{"formula": "orthorhombic PdPt₅", "sg": "No. 65", "case": "+3% shear strain between [001] and [100]", "xc": "PET-MAD-S 1.6 (machine-learned potential)", "softest optical mode frequency at q = 0 (negative if unstable) [1/cm]": 92.28}